Computed values

1. bare TiN(100) surface, reaction [C6H6N]* + Ru(EtCp)2 → EtCp* + [C6H6N]Ru(EtCp)* (Ru(EtCp)2 = bis(ethylcyclopentadienyl)ruthenium) at a full inhibitor layer of aniline (bound by aniline → C6H6N* + ½ H2; 4.5 per nm²), less one molecule per cell,, 1.78 nm² supercell, gas pressure 10 Pa: transition-state theory on r2SCAN+rVV10 (remark: not checked against measurements; a lower path may exist; from a constrained structure, not a true saddle; with estimated vibrations) log10 of the reaction probability per surface collision at 250 °C -44.7
2. hydroxylated m-ZrO2(-111), bridging OH coverage 4.5 nm⁻², reaction O-H* + MoO2Cl2 → O-MoO2Cl* + HCl at a full inhibitor layer of butanethiol (bound by BuSH + OH* → C4H9S* + H2O; 3.0 per nm²), 1.33 nm² supercell, gas pressure 10 Pa: transition-state theory on HSE06-D3(BJ)//r2SCAN+rVV10 (remark: not checked against measurements; from a constrained structure, not a true saddle; the products lie above the transition state; with estimated vibrations) log10 of the reaction probability per surface collision at 400 °C 0.0
3. bare W(110), reaction Mo(CO)6 → Mo(CO)5* + CO* at a full inhibitor layer of trimethylamine (bound by NMe3 → C3H8N* + ½ H2; 3.4 per nm²), less one molecule per cell,, 1.48 nm² cell, gas at 10 Pa: transition-state theory on optB88-vdW//r2SCAN+rVV10 (remark: not checked against measurements; an upper limit; the inhibitors move aside, over an unknown barrier; with estimated vibrations) log10 of the reaction probability per surface collision at 250 °C 0.0
4. bare Mo(110), reaction [C8H17S]* + MoCl5 → Cl* + [C8H17S]MoCl4* at a full inhibitor layer of 1-octanethiol (bound by OctSH → C8H17S* + ½ H2; 5.9 per nm²), 1.54 nm² cell, gas at 10 Pa: transition-state theory on rev-vdW-DF2//r2SCAN+rVV10 (remark: not checked against measurements; from a constrained structure, not a true saddle; the top may be a constrained point on the way into the layer; with estimated vibrations) log10 of the reaction probability per surface collision at 400 °C -22.1